Computed values

| Compound | Space group | Method | Result |
|---|---|---|---|
| triclinic Rb₄H₄Te₂O₁₀·10H₂O | P1̄ | r²SCAN | hole effective mass at 12° from the a* axis 37 m0 |
| triclinic C₁₄H₁₆F₂O₂ | P1̄ | r²SCAN+rVV10 | hole effective mass m_h* at 13° to the [11̄0] axis 2.8 m0; hole effective mass m_h* at 16° from [100] 21 m0 |
| orthorhombic rubidium thallium tin sulfide RbTlSnS₃ | Cmcm | r²SCAN+rVV10 | c-axis hole effective mass 0.90 m0; a-axis hole effective mass 0.91 m0; effective hole mass parallel to b 19 m0 |
| orthorhombic lanthanum yttrium copper telluride La₂YCuTe₅ | Cmc2₁ | r²SCAN+rVV10 | a-axis hole effective mass 0.24 m0; c-axis hole effective mass 0.77 m0; effective hole mass parallel to b 1.1 m0 |
| trigonal F2 S1 Sr2 | P3̄m1 | r²SCAN | m* of holes parallel to the (001) plane 1.7 m0 |
| tetragonal Bi4 Cl1 O8 Ta1 | P4/mmm | r²SCAN | m* of holes parallel to the (001) plane 1.2 m0 |
| tetragonal sodium lithium thorium fluoride NaLiThF₆ | P4₂nm | r²SCAN | m* of holes parallel to the (001) plane 14 m0; c-axis hole effective mass 8.7 m0 |
| Sr2Sc2O5 | P4/mmm | r²SCAN | m* of holes parallel to the (001) plane 0.89 m0 |
| trigonal barium iron plutonium oxide BaFePuO₆ | P3̄1c | r²SCAN+U | m* of holes parallel to the (001) plane 3.3 m0; c-axis hole effective mass 5.9 m0 |
| triclinic C₂₃H₂₉O₄P | P1 | r²SCAN+rVV10 | hole effective mass m_h* at 4° from [100] 7.3 m0; hole effective mass m_h* at 9° to the [011̄] axis 44 m0 |
| C11H9N5O6 | P-1 | r²SCAN+rVV10 | effective hole mass parallel to b 2.8 m0; m_h at 10° to [001] 30 m0 |
| C6H6Cl2KNO3S | P21/c | r²SCAN+rVV10 | c-axis hole effective mass 22 m0 |
| witherite (BaCO₃) | Pnma | r²SCAN | effective hole mass parallel to b 1.9 m0; c-axis hole effective mass 3.3 m0 |
| Rb3Sr2RhO6 | C2/m | r²SCAN | hole effective mass at 4° from the a* axis 6.5 m0; m_h at 4° to [001] 13 m0; effective hole mass parallel to b 13 m0 |
| CsMo3O8 | P-3m1 | r²SCAN+U | m* of holes parallel to the (001) plane 1.9 m0 |
| trigonal yttrium mercury iodide Y₂HgI₆ | P3̄1m | r²SCAN+rVV10 | m* of holes parallel to the (001) plane 0.74 m0; c-axis hole effective mass 0.42 m0 |
| tetragonal zinc gold oxide ZnAu₂O₄ | I4₁/a | r²SCAN | m* of holes parallel to the (001) plane 0.58 m0; c-axis hole effective mass 32 m0 |
| monoclinic lithium scandium plutonium telluride Li₃ScPu₂Te₆ | C2/m | r²SCAN+rVV10 | effective hole mass parallel to b 0.29 m0; hole effective mass m_h* at 12° from [100] 0.82 m0; hole effective mass m_h* at 12° from the (001) normal 5.7 m0 |
| triclinic C₁₄H₁₄O₄ | P1̄ | r²SCAN+rVV10 | hole effective mass m_h* at 2° from [100] 2.9 m0; hole effective mass m_h* at 3° from the (001) normal 6.2 m0 |
| M-DyTaO₄ | - | r²SCAN | hole effective mass m_h* at 12° from the (001) normal 1.2 m0; hole effective mass m_h* at 12° from [100] 3.0 m0; effective hole mass parallel to b 6.4 m0 |
| KLiNp2Cl8 | P-1 | r²SCAN+rVV10 | m_h at 4° to [001] 3.0 m0; hole effective mass m_h* at 22° to the [110] axis 23 m0 |
| orthorhombic manganese gallium fluoride MnGaF₅ | Immm | r²SCAN+U | c-axis hole effective mass 2.7 m0; effective hole mass parallel to b 6.6 m0; a-axis hole effective mass 17 m0 |
| triclinic Cl1 Mo1 Se4 | P1̄ | r²SCAN+rVV10 | hole effective mass m_h* at 15° to the [11̄1] axis 1.1 m0; hole effective mass m_h* at 17° to the [110] axis 1.4 m0; hole effective mass m_h* at 15° to the [11̄1̄] axis 2.5 m0 |
| α-LiVO(PO₄) | - | r²SCAN+U | hole effective mass m_h* at 11° to the [101] axis 6.7 m0; hole effective mass m_h* at 9° to the [11̄1̄] axis 16 m0 |
| Nb3SeI3Br3Cl | P3m1 | r²SCAN+rVV10 | m* of holes parallel to the (001) plane 7.6 m0; c-axis hole effective mass 8.1 m0 |
| trigonal calcium copper zinc arsenide Ca₃Cu₂Zn₂As₄ | P3̄m1 | r²SCAN | m* of holes parallel to the (001) plane 0.17 m0; c-axis hole effective mass 2.3 m0 |
| Al3Cm3Si3O12N2 | C2 | r²SCAN | hole effective mass m_h* at 5° to the [101̄] axis 2.1 m0; effective hole mass parallel to b 3.0 m0; hole effective mass m_h* at 25° from the (001) normal 12 m0 |
| rhombohedral rubidium praseodymium actinium oxide Rb₄PrAc₃O₈ | R3̄m | r²SCAN | m* of holes parallel to the (001) plane 1.3 m0; c-axis hole effective mass 2.9 m0 |
| tetragonal francium sodium nickel fluoride Fr₂NaNiF₆ | I4/mmm | r²SCAN+U | m* of holes parallel to the (001) plane 16 m0; c-axis hole effective mass 7.1 m0 |
| monoclinic C₇H₁₀CuF₆NS₂ | C2/c | r²SCAN+rVV10 | hole effective mass m_h* at 18° from the (001) normal 9.2 m0; hole effective mass m_h* at 18° from [100] 20 m0; effective hole mass parallel to b 27 m0 |
| SrCeS3 | Pnma | r²SCAN | a-axis hole effective mass 1.0 m0; effective hole mass parallel to b 1.6 m0; c-axis hole effective mass 2.1 m0 |
| orthorhombic lanthanum aluminum oxide La₃AlO₆ | Cmc2₁ | r²SCAN | c-axis hole effective mass 1.9 m0; effective hole mass parallel to b 4.9 m0; a-axis hole effective mass 5.2 m0 |